rhombohedral Ba8RhAs3I4 (R-3m, no. 166) by r²SCAN+rVV10 => mean atoms-in-molecules (AIM) basin volume for Ba 30.3 Å3, mean atoms-in-molecules (AIM) basin volume for Rh 41.4 Å3, mean atoms-in-molecules (AIM) basin volume for As 46.5 Å3, mean atoms-in-molecules (AIM) basin volume for I 54.7 Å3
monoclinic Ca2(O2)F2 (C2/m, no. 12) by DFT (r2SCAN) => mean atoms-in-molecules (AIM) basin volume for Ca 11.5 Å3, mean atoms-in-molecules (AIM) basin volume for O 12.2 Å3, mean atoms-in-molecules (AIM) basin volume for F 14.9 Å3
trigonal barium calcium niobate (P-3m1, no. 164) by DFT (r2SCAN) => mean atoms-in-molecules (AIM) basin volume for Ba 22.8 Å3, mean atoms-in-molecules (AIM) basin volume for Ca 10.7 Å3, mean atoms-in-molecules (AIM) basin volume for Nb 8.9 Å3, mean atoms-in-molecules (AIM) basin volume for O 13.8 Å3
Sr3Ce2ZrP6 (C2/m) by r²SCAN+rVV10 => mean atoms-in-molecules (AIM) basin volume for Sr 19.1 Å3, mean atoms-in-molecules (AIM) basin volume for Ce 19.7 Å3, mean atoms-in-molecules (AIM) basin volume for Zr 14.4 Å3, mean atoms-in-molecules (AIM) basin volume for P 32.0 Å3
tetragonal Pt7AuBi2Sb2 (I4/mmm, no. 139) by DFT (r2SCAN) => mean atoms-in-molecules (AIM) basin volume for Pt 20.3 Å3, mean atoms-in-molecules (AIM) basin volume for Au 16.1 Å3, mean atoms-in-molecules (AIM) basin volume for Bi 24.4 Å3, mean atoms-in-molecules (AIM) basin volume for Sb 23.2 Å3
monoclinic Na3Sc(BO3)2 (P21/c, no. 14) by DFT (r2SCAN) => mean atoms-in-molecules (AIM) basin volume for Na 8.3 Å3, mean atoms-in-molecules (AIM) basin volume for Sc 8.2 Å3, mean atoms-in-molecules (AIM) basin volume for B 1.6 Å3, mean atoms-in-molecules (AIM) basin volume for O 15.9 Å3
tetragonal tungsten dioxydiiodide (P4/mmm, no. 123) by r²SCAN+rVV10 => mean atoms-in-molecules (AIM) basin volume for W 10.8 Å3, mean atoms-in-molecules (AIM) basin volume for O 14.0 Å3, mean atoms-in-molecules (AIM) basin volume for I 45.2 Å3
PaUS4 (I41/amd) by DFT (r2SCAN) => mean atoms-in-molecules (AIM) basin volume for Pa 18.9 Å3, mean atoms-in-molecules (AIM) basin volume for U 19.8 Å3, mean atoms-in-molecules (AIM) basin volume for S 25.1 Å3
orthorhombic BaHoCo4O7 (Cmc21, no. 36) by r²SCAN+U => mean atoms-in-molecules (AIM) basin volume for Ba 24.7 Å3, mean atoms-in-molecules (AIM) basin volume for Ho 13.0 Å3, mean atoms-in-molecules (AIM) basin volume for Co 10.6 Å3, mean atoms-in-molecules (AIM) basin volume for O 13.9 Å3
orthorhombic Ta4W3Al (Pmmm, no. 47) by DFT (r2SCAN) => mean atoms-in-molecules (AIM) basin volume for Ta 15.7 Å3, mean atoms-in-molecules (AIM) basin volume for W 19.5 Å3, mean atoms-in-molecules (AIM) basin volume for Al 13.2 Å3
rhombohedral MnTi3Te6 (R-3, no. 148) by DFT (r2SCAN) => mean atoms-in-molecules (AIM) basin volume for Mn 13.2 Å3, mean atoms-in-molecules (AIM) basin volume for Ti 11.4 Å3, mean atoms-in-molecules (AIM) basin volume for Te 36.0 Å3
Rh3Cu4 (I4/mmm) by DFT (r2SCAN) => mean atoms-in-molecules (AIM) basin volume for Rh 14.4 Å3, mean atoms-in-molecules (AIM) basin volume for Cu 11.2 Å3
TiVO3 (P1) by r²SCAN+U => mean atoms-in-molecules (AIM) basin volume for Ti 7.1 Å3, mean atoms-in-molecules (AIM) basin volume for V 9.1 Å3, mean atoms-in-molecules (AIM) basin volume for O 12.0 Å3
Hf2MoB6 (P6/mmm) by DFT (r2SCAN) => mean atoms-in-molecules (AIM) basin volume for Hf 11.1 Å3, mean atoms-in-molecules (AIM) basin volume for Mo 12.8 Å3, mean atoms-in-molecules (AIM) basin volume for B 8.4 Å3
monoclinic Li2CeMgSe4 (P2/m, no. 10) by DFT (r2SCAN) => mean atoms-in-molecules (AIM) basin volume for Li 4.0 Å3, mean atoms-in-molecules (AIM) basin volume for Ce 19.0 Å3, mean atoms-in-molecules (AIM) basin volume for Mg 6.3 Å3, mean atoms-in-molecules (AIM) basin volume for Se 36.3 Å3
monoclinic CaPdNpSe3 (P21/m, no. 11) by DFT (r2SCAN) => mean atoms-in-molecules (AIM) basin volume for Ca 14.2 Å3, mean atoms-in-molecules (AIM) basin volume for Pd 19.6 Å3, mean atoms-in-molecules (AIM) basin volume for Np 20.7 Å3, mean atoms-in-molecules (AIM) basin volume for Se 31.5 Å3
triclinic KH2C10O8S4 (P-1, no. 2) by DFT (r2SCAN) => mean atoms-in-molecules (AIM) basin volume for K 20.7 Å3, mean atoms-in-molecules (AIM) basin volume for H 1.2 Å3, mean atoms-in-molecules (AIM) basin volume for C 8.1 Å3, mean atoms-in-molecules (AIM) basin volume for O 18.0 Å3, mean atoms-in-molecules (AIM) basin volume for S 22.4 Å3
monoclinic LiPbCu2Cl6 (C2, no. 5) by r²SCAN+U+rVV10 => mean atoms-in-molecules (AIM) basin volume for Li 3.7 Å3, mean atoms-in-molecules (AIM) basin volume for Pb 23.3 Å3, mean atoms-in-molecules (AIM) basin volume for Cu 14.3 Å3, mean atoms-in-molecules (AIM) basin volume for Cl 29.7 Å3
tetragonal Co3AuAl4 (P4/mmm, no. 123) by DFT (r2SCAN) => mean atoms-in-molecules (AIM) basin volume for Co 17.8 Å3, mean atoms-in-molecules (AIM) basin volume for Au 25.2 Å3, mean atoms-in-molecules (AIM) basin volume for Al 5.7 Å3
Sc6TiSe8 (Fm-3m) by DFT (r2SCAN) => mean atoms-in-molecules (AIM) basin volume for Sc 11.2 Å3, mean atoms-in-molecules (AIM) basin volume for Ti 11.9 Å3, mean atoms-in-molecules (AIM) basin volume for Se 29.9 Å3
trigonal WMoTe2Se2 (P3m1, no. 156) by r²SCAN+rVV10 => mean atoms-in-molecules (AIM) basin volume for W 15.5 Å3, mean atoms-in-molecules (AIM) basin volume for Mo 15.0 Å3, mean atoms-in-molecules (AIM) basin volume for Te 28.8 Å3, mean atoms-in-molecules (AIM) basin volume for Se 25.2 Å3
orthorhombic Sr(AsF6)(BF4) (Pnma, no. 62) by DFT (r2SCAN) => mean atoms-in-molecules (AIM) basin volume for Sr 16.3 Å3, mean atoms-in-molecules (AIM) basin volume for B 1.0 Å3, mean atoms-in-molecules (AIM) basin volume for As 5.0 Å3, mean atoms-in-molecules (AIM) basin volume for F 14.9 Å3
tetragonal Y2Ni3RuSi4 (P-4m2, no. 115) by DFT (r2SCAN) => mean atoms-in-molecules (AIM) basin volume for Y 14.2 Å3, mean atoms-in-molecules (AIM) basin volume for Ni 14.8 Å3, mean atoms-in-molecules (AIM) basin volume for Ru 19.7 Å3, mean atoms-in-molecules (AIM) basin volume for Si 14.5 Å3
rhombohedral Ti2NbMo2 (R-3m, no. 166) by DFT (r2SCAN) => mean atoms-in-molecules (AIM) basin volume for Ti 11.2 Å3, mean atoms-in-molecules (AIM) basin volume for Nb 17.5 Å3, mean atoms-in-molecules (AIM) basin volume for Mo 21.1 Å3
cubic BaCa3 (Pm-3m, no. 221) by DFT (r2SCAN) => mean atoms-in-molecules (AIM) basin volume for Ba 42.7 Å3, mean atoms-in-molecules (AIM) basin volume for Ca 50.5 Å3
BaCaCuF6 (Imma) by r²SCAN+U => mean atoms-in-molecules (AIM) basin volume for Ba 24.7 Å3, mean atoms-in-molecules (AIM) basin volume for Ca 11.8 Å3, mean atoms-in-molecules (AIM) basin volume for Cu 8.9 Å3, mean atoms-in-molecules (AIM) basin volume for F 14.4 Å3
tetragonal CrMn2GeN (P-4m2, no. 115) by DFT (r2SCAN) => mean atoms-in-molecules (AIM) basin volume for Cr 11.1 Å3, mean atoms-in-molecules (AIM) basin volume for Mn 11.0 Å3, mean atoms-in-molecules (AIM) basin volume for Ge 20.9 Å3, mean atoms-in-molecules (AIM) basin volume for N 9.9 Å3
orthorhombic BaCa5 (Cmmm, no. 65) by DFT (r2SCAN) => mean atoms-in-molecules (AIM) basin volume for Ba 43.0 Å3, mean atoms-in-molecules (AIM) basin volume for Ca 47.4 Å3
NaBa4U3O12 (Im-3m) by r²SCAN+U => mean atoms-in-molecules (AIM) basin volume for Na 7.8 Å3, mean atoms-in-molecules (AIM) basin volume for Ba 25.2 Å3, mean atoms-in-molecules (AIM) basin volume for U 14.7 Å3, mean atoms-in-molecules (AIM) basin volume for O 15.4 Å3
monoclinic Sr2Pd6GaGe (C2/m, no. 12) by DFT (r2SCAN) => mean atoms-in-molecules (AIM) basin volume for Sr 19.4 Å3, mean atoms-in-molecules (AIM) basin volume for Pd 22.6 Å3, mean atoms-in-molecules (AIM) basin volume for Ga 16.0 Å3, mean atoms-in-molecules (AIM) basin volume for Ge 17.1 Å3
monoclinic PdCu4Zn (C2/m, no. 12) by DFT (r2SCAN) => mean atoms-in-molecules (AIM) basin volume for Pd 15.9 Å3, mean atoms-in-molecules (AIM) basin volume for Cu 11.7 Å3, mean atoms-in-molecules (AIM) basin volume for Zn 11.5 Å3
orthorhombic Cs2PtAs (Amm2, no. 38) by r²SCAN+rVV10 => mean atoms-in-molecules (AIM) basin volume for Cs 37.4 Å3, mean atoms-in-molecules (AIM) basin volume for Pt 31.1 Å3, mean atoms-in-molecules (AIM) basin volume for As 34.6 Å3